Relaxed structures from a DFT study of As on Mg's site in MgZn3Se4 (P-43m)

They can include metastable forms and reference structures, such as a clean host or a free molecule. Learned potentials proposed many of the starting structures, and made any amorphous part.

A periodic cell (AsMg11Se48Zn36, charge +2, atomic moments summing to 0.7 μB), relaxed in r2SCAN:
96
Lattice="5.7376 11.4751 5.7376 5.7376 5.7376 -11.4751 -5.7376 11.4751 -5.7376" pbc="T T T"
Zn 0.085 14.304 -14.299
Se 1.467 15.752 -12.919
Zn -2.836 14.379 -11.487
Zn 2.857 20.069 -11.469
Zn 2.822 8.663 -11.394
Zn 2.881 14.346 -11.448
Mg 0 17.221 -11.448
Se 4.27 10.042 -10.009
Se 1.464 12.944 -10.01
Se -1.465 15.752 -9.994
Se 4.269 15.763 -10.004
Se 1.466 18.688 -9.999
Se 4.265 21.47 -10.011
Zn -2.827 11.57 -8.651
Zn 2.824 5.832 -8.564
Zn -0.013 8.64 -8.572
Zn 5.652 8.658 -8.564
Zn 2.864 11.506 -8.586
Zn 5.716 14.346 -8.617
Zn 0.034 14.373 -8.611
Zn 2.86 17.218 -8.605
Zn 5.722 20.075 -8.602
Zn 2.872 22.942 -8.622
Se 4.267 7.215 -7.179
Se 1.481 10.014 -7.202
Se 7.21 9.988 -7.229
Se -1.441 12.953 -7.208
Se 4.279 12.952 -7.198
Se 1.471 15.761 -7.192
Se 7.182 15.762 -7.203
Se 4.255 18.694 -7.202
Se 1.472 21.491 -7.22
Se 7.217 21.47 -7.208
Se 4.275 24.435 -7.231
Zn 8.564 14.313 -5.821
Zn -2.826 14.396 -5.823
Zn 2.852 20.091 -5.751
Zn -2.824 8.566 -5.651
Zn 2.864 8.635 -5.703
Mg 0.027 11.483 -5.738
Mg 5.754 11.479 -5.743
Zn 2.867 14.345 -5.742
Mg -0.005 17.217 -5.721
Mg 5.702 17.223 -5.734
Mg 5.732 22.95 -5.737
Se 1.466 7.207 -4.273
Se -1.444 10.015 -4.27
Se 4.284 10.024 -4.266
Se -4.287 12.935 -4.288
Se 1.476 12.95 -4.271
Se 7.231 12.971 -4.276
Se -1.491 15.726 -4.266
Se 4.255 15.753 -4.265
Se 10.025 15.767 -4.282
Se 7.17 18.698 -4.265
Se 4.24 21.49 -4.253
Se 1.461 18.708 -4.244
Zn 0.08 2.925 -2.915
Zn 2.889 5.769 -2.872
Zn 0.029 8.608 -2.856
Zn 5.732 8.608 -2.87
Zn 2.871 11.481 -2.877
Zn 0.007 14.331 -2.88
Zn 5.724 14.353 -2.885
Zn 2.854 17.204 -2.865
Zn -0.083 20.051 -2.91
Zn -2.841 5.74 -2.84
Zn -2.823 11.402 -2.823
Se 1.466 4.304 -1.467
Se -1.465 7.23 -1.466
Se 4.277 7.214 -1.458
Se 1.473 10.026 -1.468
Se -1.486 12.948 -1.486
Se 4.273 12.956 -1.482
Se 1.464 15.732 -1.472
Se 7.222 15.753 -1.497
Se -1.467 18.661 -1.467
Se 4.244 18.697 -1.462
Se 1.457 21.504 -1.449
As 0 0.01 0.001
Mg 0.002 5.779 0.003
Zn 2.859 8.609 -0.02
Mg -0.001 11.485 0
Mg 5.741 11.485 -0.034
Zn 2.873 14.337 -0.015
Mg -0.002 17.182 -0.001
Mg 5.737 17.212 -0.005
Se 4.272 10.024 1.446
Se 7.21 12.96 1.433
Se 1.472 7.228 1.472
Se 1.483 12.953 1.483
Se 4.267 15.732 1.48
Se 1.468 18.652 1.469
Zn 2.849 5.738 2.849
Zn 2.823 11.41 2.824
Se 4.283 12.946 4.283

A periodic cell (AsMg5Se24Zn18, charge -1), relaxed in r2SCAN with forces of up to 0.10 eV/Å left:
48
Lattice="-5.7376 -5.7376 5.7376 -5.7376 5.7376 5.7376 -5.7376 0 -11.4751" pbc="T T T"
Zn -8.574 0.065 -8.551
Se -9.966 -1.423 -7.167
Se -7.146 1.514 -7.182
Mg -11.461 0.012 -5.713
Mg -5.709 0.019 -5.724
Zn -8.542 2.885 -5.686
Zn -8.636 -2.876 -5.636
Se -10.037 -4.281 -4.3
Se -7.178 -1.44 -4.252
Se -12.912 -1.426 -4.219
Se -9.981 1.489 -4.242
Se -13.037 4.142 -4.088
Zn -11.362 -2.873 -2.894
Zn -5.744 -2.866 -2.862
Zn -8.58 0.002 -2.849
Zn -2.759 -0.047 -2.773
Zn -14.315 0.066 -2.844
Zn -11.419 2.86 -2.781
Se -15.628 -1.567 -1.551
Se -4.284 -1.469 -1.475
Se -7.18 1.492 -1.477
Se -7.201 -4.24 -1.45
Se -9.975 -1.44 -1.434
Se -12.928 1.489 -1.402
Se -9.962 4.299 -1.446
Zn -8.601 -2.865 0.033
Mg -11.466 0.001 0.027
Mg -5.712 0.026 -0.014
Zn -8.585 2.874 -0.004
Se -7.183 4.266 1.448
Se -9.982 -4.276 1.491
Se -12.928 -1.435 1.52
Se -7.183 -1.424 1.452
Se -9.99 1.486 1.476
Se -4.236 1.464 1.458
Zn -5.646 -2.787 2.846
Zn -14.38 0.112 2.843
Zn -11.433 -2.85 2.866
Zn -8.594 -0.003 2.873
Zn -5.746 2.879 2.879
Se -7.299 -4.025 4.144
Se -10.01 -1.423 4.292
Se -7.186 1.447 4.264
As -6.299 5.243 5.223
Zn -8.538 2.928 5.684
Zn -8.597 -2.788 5.801
Mg -11.478 0.038 5.755
Se -9.99 1.482 7.201

A periodic cell (AsMg5Se24Zn18, charge +3), relaxed in HSE06 with forces of up to 0.15 eV/Å left:
48
Lattice="-5.7376 -5.7376 5.7376 -5.7376 5.7376 5.7376 -5.7376 0 -11.4751" pbc="T T T"
Zn -8.645 0.149 -8.563
Se -7.229 1.506 -7.149
Zn -8.536 -2.812 -5.857
Mg -5.759 0.007 -5.67
Zn -8.559 2.845 -5.583
Se -10.09 -4.355 -4.37
Se -7.246 -1.513 -4.273
Se -10.007 1.426 -4.274
Se -12.971 -1.439 -4.233
Zn -2.946 -0.134 -2.933
Zn -11.569 -2.82 -2.804
Zn -8.589 -0.023 -2.848
Zn -5.729 2.834 -2.84
Zn -11.318 2.85 -2.836
Se -7.229 -4.282 -1.514
Se -9.992 -1.529 -1.499
Se -4.34 -1.451 -1.46
Se -12.883 1.508 -1.511
Se -7.217 1.461 -1.465
Se -15.839 -1.339 -1.365
Se -10.024 4.308 -1.422
Zn -8.605 -2.924 -0.004
Mg -11.412 0 -0.039
Mg -5.801 0.001 0.034
Zn -8.605 2.852 -0.003
Se -1.37 -1.34 1.359
Se -7.188 4.306 1.42
Se -9.982 -4.282 1.507
Se -12.872 -1.453 1.454
Se -7.219 -1.53 1.494
Se -9.993 1.46 1.458
Se -4.327 1.507 1.503
Zn -5.636 -2.816 2.794
Zn -8.62 -0.023 2.842
Zn -11.48 2.833 2.833
Zn -5.886 2.855 2.833
Zn -14.263 -0.136 2.928
Se -4.237 -1.434 4.225
Se -9.967 -1.51 4.268
Se -7.2 1.427 4.266
Se -7.118 -4.356 4.362
Zn -8.653 2.844 5.572
As -5.739 -5.697 5.737
Mg -11.455 0.007 5.668
Mg -5.736 -0.011 5.735
Zn -8.675 -2.814 5.847
Se -9.978 1.506 7.143
Zn -8.56 0.144 8.554

A periodic cell (AsMg5Se24Zn18, charge +2, net moment 1 μB), relaxed in HSE06 with forces of up to 0.15 eV/Å left:
48
Lattice="-5.7376 -5.7376 5.7376 -5.7376 5.7376 5.7376 -5.7376 0 -11.4751" pbc="T T T"
Zn -8.636 0.091 -8.575
Se -7.216 1.488 -7.174
Zn -8.557 -2.832 -5.813
Mg -5.748 0.005 -5.697
Zn -8.571 2.854 -5.643
Se -10.035 -4.296 -4.311
Se -12.954 -1.452 -4.256
Se -7.226 -1.492 -4.273
Se -10.01 1.446 -4.278
Zn -2.915 -0.08 -2.911
Zn -8.595 -0.012 -2.859
Zn -5.732 2.848 -2.853
Zn -11.533 -2.834 -2.827
Zn -11.374 2.858 -2.848
Se -7.218 -4.275 -1.495
Se -10 -1.497 -1.486
Se -4.312 -1.453 -1.465
Se -12.907 1.488 -1.496
Se -7.21 1.462 -1.469
Se -15.77 -1.423 -1.437
Se -10.015 4.295 -1.439
Zn -8.605 -2.895 -0.004
Mg -11.438 0.003 -0.02
Mg -5.774 0.002 0.016
Zn -8.604 2.853 -0.004
Se -1.439 -1.421 1.431
Se -7.195 4.294 1.435
Se -9.992 -4.275 1.487
Se -12.9 -1.455 1.459
Se -7.21 -1.499 1.481
Se -9.999 1.463 1.462
Se -4.302 1.488 1.488
Zn -5.676 -2.835 2.821
Zn -11.477 2.847 2.846
Zn -5.831 2.86 2.843
Zn -14.296 -0.081 2.904
Zn -8.613 -0.011 2.852
Se -4.256 -1.451 4.248
Se -7.176 -4.296 4.306
Se -9.985 -1.488 4.267
Se -7.198 1.446 4.271
Zn -8.639 2.855 5.633
As -5.738 -5.724 5.736
Mg -11.464 0.006 5.693
Mg -5.736 -0.006 5.734
Zn -8.654 -2.832 5.805
Se -9.991 1.489 7.167
Zn -8.573 0.089 8.568

A periodic cell (AsMg5Se24Zn18, charge +1), relaxed in HSE06:
48
Lattice="-5.7376 -5.7376 5.7376 -5.7376 5.7376 5.7376 -5.7376 0 -11.4751" pbc="T T T"
Se -7.218 -1.481 -9.979
Zn -8.623 0.05 -8.578
Se -10 -1.453 -7.202
Se -7.193 1.475 -7.189
Zn -8.563 -2.831 -5.769
As -11.467 -5.723 -5.73
Mg -11.466 0.011 -5.732
Mg -5.728 0.01 -5.715
Zn -8.566 2.857 -5.684
Se -12.932 -1.455 -4.265
Se -7.198 -1.462 -4.263
Se -9.998 1.467 -4.268
Se -9.968 -4.236 -4.24
Zn -14.306 0.049 -2.889
Zn -8.592 0.001 -2.858
Zn -2.894 -0.03 -2.896
Zn -11.496 -2.833 -2.832
Zn -11.411 2.86 -2.839
Se -7.196 -4.254 -1.465
Se -15.708 -1.48 -1.482
Se -9.998 -1.462 -1.463
Se -4.276 -1.45 -1.46
Se -12.917 1.479 -1.465
Se -7.2 1.476 -1.463
Se -10 4.288 -1.447
Zn -8.599 -2.863 0.005
Mg -11.448 0.011 0.007
Mg -5.747 0.011 0.004
Zn -8.595 2.869 0.007
Se -10.001 -4.255 1.474
Se -12.916 -1.452 1.471
Se -7.199 -1.461 1.473
Se -9.994 1.477 1.473
Se -4.274 1.478 1.473
Se -7.191 4.289 1.462
Zn -5.698 -2.832 2.839
Zn -11.464 -2.868 2.883
Zn -14.297 -0.034 2.908
Zn -8.602 0.002 2.868
Zn -11.465 2.87 2.866
Zn -5.774 2.862 2.852
Se -7.226 -4.231 4.249
Se -9.999 -1.457 4.275
Se -7.193 1.468 4.277
Mg -11.468 0.014 5.728
Zn -8.623 2.859 5.691
Zn -8.633 -2.83 5.773
Se -9.997 1.478 7.199

A periodic cell (AsMg5Se24Zn18, net moment 1 μB), relaxed in HSE06:
48
Lattice="-5.7376 -5.7376 5.7376 -5.7376 5.7376 5.7376 -5.7376 0 -11.4751" pbc="T T T"
Zn -8.614 0 -8.589
Se -10.015 -1.464 -7.182
Se -7.195 1.472 -7.217
Se -10.072 4.336 -7.129
Zn -8.536 -2.839 -5.782
Mg -5.723 0.018 -5.756
Zn -8.632 2.907 -5.795
Mg -11.482 0.005 -5.714
As -11.832 -5.363 -5.365
Se -12.939 -1.471 -4.261
Se -7.164 -1.452 -4.275
Se -9.969 1.457 -4.291
Se -9.866 -4.175 -4.179
Se -13.012 4.137 -4.179
Zn -8.581 0 -2.876
Zn -2.875 -0.043 -2.929
Zn -11.462 -2.84 -2.844
Zn -14.373 -0.058 -2.817
Zn -11.406 2.806 -2.847
Se -7.175 -4.258 -1.464
Se -4.251 -1.464 -1.467
Se -9.989 -1.434 -1.452
Se -12.921 1.441 -1.47
Se -7.18 1.471 -1.48
Se -9.989 4.268 -1.463
Zn -8.585 -2.854 -0.014
Mg -11.462 0.007 0.025
Mg -5.712 0.02 -0.01
Zn -8.579 2.861 -0.005
Se -9.992 -4.262 1.439
Se -7.18 -1.449 1.444
Se -12.925 -1.489 1.45
Se -9.985 1.474 1.467
Se -4.246 1.471 1.463
Se -7.173 4.25 1.459
Zn -5.675 -2.84 2.811
Zn -11.452 -2.87 2.856
Zn -14.274 -0.046 2.892
Zn -8.583 -0.001 2.86
Zn -11.45 2.872 2.863
Zn -5.664 2.904 2.903
Se -7.276 -4.175 4.139
Se -7.167 1.458 4.246
Se -10.012 -1.442 4.257
Zn -8.615 -2.839 5.732
Mg -11.471 0.005 5.743
Zn -8.608 2.807 5.687
Se -9.982 1.438 7.204

A periodic cell (AsMg5Se24Zn18, charge -1), relaxed in HSE06:
48
Lattice="-5.7376 -5.7376 5.7376 -5.7376 5.7376 5.7376 -5.7376 0 -11.4751" pbc="T T T"
Zn -8.531 0.041 -8.591
Se -9.944 -1.389 -7.179
Se -7.156 1.523 -7.21
Mg -11.468 0.025 -5.73
Mg -5.67 0.116 -5.698
Zn -8.556 2.882 -5.694
Zn -8.626 -2.844 -5.635
Se -10.036 -4.251 -4.297
Se -7.158 -1.398 -4.278
Se -9.991 1.485 -4.262
Se -12.918 -1.396 -4.215
Zn -5.765 -2.872 -2.894
Zn -11.371 -2.843 -2.887
Zn -8.568 0.025 -2.859
Zn -14.327 0.04 -2.805
Zn -11.42 2.88 -2.823
Zn -2.228 -0.632 -2.232
Se -9.991 -1.39 -1.45
Se -7.18 1.535 -1.507
Se -10.002 4.332 -1.456
Se -7.231 -4.203 -1.443
Se -4.308 -1.559 -1.411
Se -12.947 1.526 -1.426
Mg -5.718 0.057 -0.072
Mg -11.496 0.021 0.004
Zn -8.637 2.864 -0.032
Zn -8.674 -2.844 0.061
Se -7.185 -1.367 1.413
Se -4.174 1.428 1.391
Se -7.148 4.178 1.42
Se -9.935 -4.275 1.527
Se -12.957 -1.404 1.493
Se -10.017 1.48 1.46
Zn -11.406 -2.844 2.781
Zn -14.386 0.121 2.847
Zn -5.673 2.756 2.778
Zn -5.696 -2.707 2.867
Zn -8.602 0.011 2.869
Se -7.369 -3.944 4.088
Se -4.229 4.156 4.196
Se -10.06 -1.37 4.282
Se -7.197 1.473 4.272
As -6.233 5.408 5.243
Zn -8.601 -2.717 5.764
Mg -11.54 0.057 5.753
Zn -8.687 2.755 5.797
Se -10.078 1.428 7.297
Se -7.275 4.145 7.255

A periodic cell (AsMg5Se24Zn18, charge -2, net moment 1 μB), relaxed in HSE06:
48
Lattice="-5.7376 -5.7376 5.7376 -5.7376 5.7376 5.7376 -5.7376 0 -11.4751" pbc="T T T"
Zn -8.422 -0.053 -8.66
Se -9.892 -1.369 -7.162
Se -7.114 1.451 -7.211
Se -10.008 4.185 -7.102
Zn -8.555 2.823 -5.752
Mg -11.455 0.013 -5.719
Mg -5.655 0.042 -5.702
Zn -8.641 -2.911 -5.636
Se -10.056 -4.332 -4.312
Se -7.158 -1.461 -4.276
Se -12.84 4.173 -4.265
Se -12.898 -1.375 -4.161
Se -9.964 1.442 -4.24
Zn -11.371 -2.906 -2.896
Zn -8.56 -0.023 -2.868
Zn -11.477 2.815 -2.826
Zn -14.398 -0.059 -2.694
Zn -2.321 -0.693 -2.315
Se -9.994 -1.429 -1.455
Se -7.152 1.494 -1.537
Se -9.996 4.251 -1.452
Se -7.28 -4.243 -1.44
Se -4.335 -1.658 -1.372
Se -12.953 1.458 -1.387
As -0.809 0.282 -0.767
Mg -5.634 0.097 -0.093
Mg -11.49 -0.023 0.024
Zn -8.599 2.813 -0.049
Zn -8.663 -2.842 0.072
Se -7.173 -1.288 1.344
Se -4.113 1.444 1.416
Se -7.109 4.094 1.403
Se -9.946 -4.3 1.516
Se -12.953 -1.461 1.488
Se -10.014 1.462 1.455
Zn -11.389 -2.838 2.796
Zn -5.647 -2.601 2.844
Zn -14.408 0.043 2.84
Zn -8.587 0.024 2.88
Zn -11.522 2.808 2.867
Zn -5.562 2.791 2.879
Se -7.586 -3.555 3.871
Se -10.126 -1.285 4.295
Se -7.179 1.471 4.286
Zn -8.623 -2.603 5.811
Mg -11.572 0.107 5.825
Zn -8.587 2.78 5.905
Se -10.055 1.439 7.354

A periodic cell (AsMg5Se24Zn18, charge -3), relaxed in HSE06:
48
Lattice="-5.7376 -5.7376 5.7376 -5.7376 5.7376 5.7376 -5.7376 0 -11.4751" pbc="T T T"
Zn -8.403 -0.023 -8.665
Se -7.096 1.458 -7.178
Se -9.746 -1.406 -7.14
Se -10.11 4.323 -7.02
Zn -8.655 2.835 -5.819
Mg -5.685 -0.034 -5.684
Zn -8.61 -3.017 -5.639
Se -10.094 -4.427 -4.366
Se -10.019 1.372 -4.3
Se -12.822 4.25 -4.336
Se -12.929 -1.553 -4.222
Se -7.175 -1.529 -4.238
Se -4.226 1.401 -4.182
Zn -11.352 -2.953 -2.932
Zn -8.592 -0.039 -2.863
Zn -11.526 2.802 -2.91
Zn -14.365 -0.198 -2.738
Zn -2.822 -0.123 -2.525
Se -9.984 -1.509 -1.459
Se -7.198 1.514 -1.538
Se -7.3 -4.367 -1.418
Se -4.382 -1.709 -1.39
Se -12.93 1.385 -1.445
Se -10.03 4.183 -1.45
Mg -5.543 0.171 -0.159
Mg -11.466 -0.064 0.005
Zn -8.604 2.812 0.05
Zn -8.569 -2.868 0.102
Se -7.179 -1.166 1.16
Se -12.974 -1.5 1.445
Se -10.024 1.384 1.503
Se -7.258 4.213 1.55
Se -4.36 1.42 1.688
Zn -5.26 -2.618 2.635
Zn -11.433 -2.815 2.84
Zn -14.448 -0.023 2.82
Zn -8.584 -0.164 2.922
Zn -11.551 2.713 2.913
Zn -5.734 2.913 3.042
Se -7.339 -3.09 3.459
Se -7.216 1.381 4.304
Se -10.082 -1.497 4.388
As -7.176 -4.986 4.958
Mg -5.759 -0.156 5.692
Mg -11.552 -0.036 5.825
Zn -8.517 2.811 5.823
Zn -8.502 -3.204 5.905
Se -9.89 1.318 7.207

A periodic cell (AsMg5Se24Zn18, charge +3), relaxed in DD-RSH-CAM:
48
Lattice="-5.7376 -5.7376 5.7376 -5.7376 5.7376 5.7376 -5.7376 0 -11.4751" pbc="T T T"
Zn -8.654 0.147 -8.554
Se -7.225 1.497 -7.145
Zn -8.527 -2.81 -5.856
Mg -5.76 0.008 -5.668
Zn -8.556 2.844 -5.581
Se -10.105 -4.356 -4.379
Se -7.237 -1.504 -4.274
Se -10.016 1.424 -4.282
Se -12.962 -1.444 -4.244
Zn -2.946 -0.133 -2.933
Zn -11.57 -2.814 -2.794
Zn -8.592 -0.021 -2.85
Zn -11.318 2.85 -2.833
Zn -5.731 2.834 -2.84
Se -7.22 -4.286 -1.511
Se -9.991 -1.52 -1.488
Se -4.345 -1.442 -1.454
Se -12.88 1.498 -1.505
Se -7.215 1.455 -1.46
Se -15.838 -1.338 -1.367
Se -10.031 4.316 -1.418
Zn -8.605 -2.925 -0.004
Mg -11.409 0 -0.038
Mg -5.804 0 0.034
Zn -8.605 2.855 -0.003
Se -12.868 -1.444 1.449
Se -1.368 -1.334 1.358
Se -7.181 4.314 1.414
Se -9.99 -4.286 1.504
Se -7.219 -1.523 1.485
Se -9.995 1.454 1.453
Se -4.329 1.498 1.497
Zn -5.636 -2.813 2.786
Zn -8.618 -0.021 2.844
Zn -11.477 2.834 2.833
Zn -5.887 2.852 2.828
Zn -14.264 -0.134 2.928
Se -4.247 -1.44 4.237
Se -9.976 -1.501 4.268
Se -7.193 1.424 4.274
Se -7.107 -4.355 4.374
Zn -8.654 2.844 5.571
As -5.736 -5.714 5.733
Mg -11.453 0.008 5.665
Mg -5.737 -0.017 5.735
Zn -8.684 -2.809 5.846
Se -9.982 1.498 7.137
Zn -8.554 0.144 8.546

A periodic cell (AsMg5Se24Zn18, charge +2, net moment 1 μB), relaxed in DD-RSH-CAM with forces of up to 0.17 eV/Å left:
48
Lattice="-5.7376 -5.7376 5.7376 -5.7376 5.7376 5.7376 -5.7376 0 -11.4751" pbc="T T T"
Zn -8.637 0.091 -8.573
Se -7.208 1.479 -7.17
Zn -8.556 -2.833 -5.812
Mg -5.749 0.005 -5.695
Zn -8.57 2.852 -5.645
Se -10.045 -4.307 -4.321
Se -7.22 -1.485 -4.277
Se -12.947 -1.45 -4.264
Se -10.017 1.44 -4.285
Zn -2.915 -0.077 -2.911
Zn -8.596 -0.008 -2.859
Zn -5.733 2.849 -2.854
Zn -11.533 -2.835 -2.827
Zn -11.376 2.856 -2.847
Se -7.211 -4.279 -1.488
Se -10.005 -1.49 -1.48
Se -4.317 -1.445 -1.456
Se -12.901 1.479 -1.488
Se -7.204 1.458 -1.462
Se -15.779 -1.414 -1.429
Se -10.024 4.303 -1.433
Zn -8.605 -2.895 -0.004
Mg -11.436 0.002 -0.019
Mg -5.776 0.002 0.016
Zn -8.604 2.855 -0.004
Se -1.43 -1.413 1.422
Se -7.187 4.302 1.429
Se -9.999 -4.28 1.481
Se -7.205 -1.493 1.475
Se -12.895 -1.447 1.45
Se -10.005 1.458 1.455
Se -4.307 1.478 1.48
Zn -5.676 -2.836 2.82
Zn -11.476 2.849 2.847
Zn -5.83 2.858 2.841
Zn -14.296 -0.078 2.905
Zn -8.613 -0.008 2.852
Se -7.166 -4.306 4.316
Se -9.991 -1.481 4.271
Se -4.263 -1.448 4.256
Se -7.191 1.44 4.278
Zn -8.64 2.853 5.634
As -5.738 -5.722 5.735
Mg -11.464 0.006 5.691
Mg -5.736 -0.007 5.734
Zn -8.655 -2.833 5.804
Se -9.999 1.48 7.162
Zn -8.571 0.089 8.566

A periodic cell (AsMg5Se24Zn18, charge +1), relaxed in DD-RSH-CAM:
48
Lattice="-5.7376 -5.7376 5.7376 -5.7376 5.7376 5.7376 -5.7376 0 -11.4751" pbc="T T T"
Se -7.215 -1.479 -9.982
Zn -8.623 0.052 -8.583
Se -10.002 -1.446 -7.198
Se -7.19 1.471 -7.183
Zn -8.565 -2.836 -5.768
As -11.467 -5.722 -5.73
Mg -11.467 0.009 -5.732
Mg -5.727 0.012 -5.714
Zn -8.565 2.859 -5.683
Se -7.194 -1.457 -4.272
Se -12.93 -1.449 -4.27
Se -10.002 1.459 -4.274
Se -9.974 -4.241 -4.242
Zn -8.592 0.002 -2.86
Zn -2.891 -0.033 -2.889
Zn -14.309 0.052 -2.888
Zn -5.725 2.866 -2.855
Zn -11.497 -2.833 -2.833
Zn -11.408 2.864 -2.843
Se -7.192 -4.261 -1.458
Se -15.709 -1.478 -1.479
Se -10.005 -1.455 -1.459
Se -4.287 -1.447 -1.455
Se -12.908 1.477 -1.464
Se -7.195 1.469 -1.457
Se -10.002 4.295 -1.438
Zn -8.601 -2.863 0.006
Mg -11.449 0.013 0.007
Mg -5.748 0.012 0.005
Zn -8.595 2.867 0.008
Se -10.002 -4.265 1.471
Se -7.194 -1.457 1.468
Se -12.906 -1.448 1.468
Se -10 1.472 1.47
Se -4.284 1.478 1.471
Se -7.186 4.296 1.454
Zn -5.698 -2.834 2.841
Zn -14.297 -0.034 2.906
Zn -8.603 0.003 2.868
Zn -11.47 2.869 2.865
Zn -5.775 2.868 2.858
Se -7.223 -4.234 4.249
Se -10.004 -1.452 4.28
Se -7.188 1.46 4.281
Mg -11.467 0.016 5.728
Zn -8.617 2.863 5.689
Zn -8.632 -2.835 5.771
Se -9.999 1.476 7.189

A periodic cell (AsMg5Se24Zn18, net moment 1 μB), relaxed in DD-RSH-CAM with forces of up to 0.12 eV/Å left:
48
Lattice="-5.7376 -5.7376 5.7376 -5.7376 5.7376 5.7376 -5.7376 0 -11.4751" pbc="T T T"
Zn -8.614 0.001 -8.591
Se -10.023 -1.453 -7.171
Se -7.187 1.461 -7.208
Se -10.095 4.361 -7.105
Zn -8.536 -2.841 -5.784
Mg -5.722 0.019 -5.755
Zn -8.638 2.91 -5.802
Mg -11.481 0.009 -5.715
As -11.836 -5.36 -5.362
Se -12.928 -1.459 -4.27
Se -7.158 -1.443 -4.285
Se -9.971 1.45 -4.3
Se -9.878 -4.189 -4.193
Se -12.999 4.147 -4.191
Zn -8.582 0 -2.875
Zn -2.872 -0.043 -2.929
Zn -11.464 -2.843 -2.845
Zn -14.377 -0.06 -2.813
Zn -11.404 2.804 -2.848
Se -7.166 -4.266 -1.454
Se -4.255 -1.457 -1.459
Se -12.915 1.429 -1.465
Se -7.173 1.465 -1.475
Se -9.997 4.277 -1.459
Se -10.003 -1.426 -1.445
Zn -8.586 -2.852 -0.015
Mg -11.464 0.007 0.028
Mg -5.713 0.019 -0.014
Zn -8.581 2.862 -0.006
Se -9.997 -4.269 1.431
Se -12.921 -1.487 1.44
Se -7.169 -1.444 1.436
Se -9.992 1.468 1.462
Se -4.256 1.461 1.453
Se -7.163 4.251 1.454
Zn -5.671 -2.841 2.812
Zn -11.451 -2.87 2.855
Zn -14.272 -0.044 2.89
Zn -8.584 -0.002 2.86
Zn -11.452 2.875 2.863
Zn -5.657 2.908 2.908
Se -7.262 -4.188 4.149
Se -7.157 1.452 4.248
Se -10.019 -1.436 4.268
Zn -8.612 -2.84 5.734
Mg -11.47 0.002 5.746
Zn -8.605 2.806 5.685
Se -9.987 1.428 7.197

A periodic cell (AsMg5Se24Zn18, charge -1), relaxed in DD-RSH-CAM with forces of up to 0.12 eV/Å left:
48
Lattice="-5.7376 -5.7376 5.7376 -5.7376 5.7376 5.7376 -5.7376 0 -11.4751" pbc="T T T"
Zn -8.526 0.045 -8.59
Se -9.95 -1.38 -7.172
Se -7.144 1.518 -7.199
Mg -11.468 0.028 -5.73
Mg -5.663 0.117 -5.693
Zn -8.553 2.881 -5.69
Zn -8.627 -2.844 -5.637
Se -10.039 -4.257 -4.301
Se -7.151 -1.389 -4.29
Se -9.996 1.476 -4.267
Se -12.909 -1.387 -4.22
Zn -5.77 -2.871 -2.899
Zn -11.371 -2.842 -2.886
Zn -8.569 0.021 -2.857
Zn -14.327 0.042 -2.8
Zn -11.418 2.88 -2.822
Zn -2.258 -0.6 -2.263
Se -7.174 1.532 -1.504
Se -7.226 -4.206 -1.436
Se -4.323 -1.55 -1.409
Se -9.997 -1.388 -1.434
Se -12.938 1.521 -1.418
Se -10.008 4.341 -1.45
Mg -5.72 0.061 -0.076
Mg -11.498 0.021 0.006
Zn -8.64 2.864 -0.035
Zn -8.674 -2.854 0.072
Se -7.178 -1.359 1.402
Se -4.181 1.418 1.385
Se -7.145 4.186 1.405
Se -9.92 -4.311 1.542
Se -12.943 -1.403 1.492
Se -10.023 1.472 1.454
Zn -11.393 -2.854 2.783
Zn -14.381 0.12 2.848
Zn -5.677 2.759 2.777
Zn -5.692 -2.705 2.86
Zn -8.601 0.011 2.869
Se -7.363 -3.947 4.093
Se -4.237 4.159 4.206
Se -10.069 -1.363 4.289
Se -7.192 1.47 4.277
As -6.235 5.394 5.242
Zn -8.607 -2.715 5.768
Mg -11.543 0.058 5.751
Zn -8.69 2.758 5.792
Se -7.268 4.148 7.247
Se -10.085 1.418 7.289

A periodic cell (AsMg5Se24Zn18, charge -2, net moment 1 μB), relaxed in DD-RSH-CAM:
48
Lattice="-5.7376 -5.7376 5.7376 -5.7376 5.7376 5.7376 -5.7376 0 -11.4751" pbc="T T T"
Zn -8.418 -0.053 -8.661
Se -9.901 -1.361 -7.156
Se -7.106 1.445 -7.201
Se -10.015 4.19 -7.09
Mg -11.456 0.017 -5.719
Mg -5.655 0.037 -5.702
Zn -8.554 2.823 -5.747
Zn -8.643 -2.91 -5.639
Se -10.054 -4.34 -4.313
Se -7.152 -1.456 -4.285
Se -12.83 4.178 -4.273
Se -12.89 -1.369 -4.169
Se -9.968 1.432 -4.243
Zn -11.37 -2.906 -2.896
Zn -8.559 -0.028 -2.864
Zn -11.474 2.814 -2.826
Zn -14.4 -0.059 -2.692
Zn -2.348 -0.651 -2.342
Se -7.147 1.49 -1.532
Se -7.274 -4.247 -1.433
Se -4.343 -1.647 -1.368
Se -10 -1.429 -1.439
Se -12.945 1.453 -1.381
Se -10.001 4.256 -1.445
Mg -5.635 0.1 -0.097
Mg -11.491 -0.024 0.025
Zn -8.6 2.812 -0.048
Zn -8.661 -2.851 0.084
Se -7.166 -1.28 1.334
Se -4.12 1.434 1.411
Se -10.02 1.452 1.45
Se -7.104 4.105 1.396
Se -9.941 -4.335 1.521
Se -12.936 -1.462 1.486
Zn -11.375 -2.848 2.801
Zn -5.646 -2.602 2.835
Zn -14.401 0.039 2.842
Zn -8.585 0.021 2.882
Zn -11.522 2.808 2.864
Zn -5.564 2.795 2.881
Se -7.598 -3.557 3.858
Se -10.135 -1.278 4.304
Se -7.175 1.468 4.29
As -6.547 -5.44 4.973
Zn -8.63 -2.606 5.811
Mg -11.575 0.109 5.824
Zn -8.586 2.784 5.901
Se -10.061 1.43 7.346
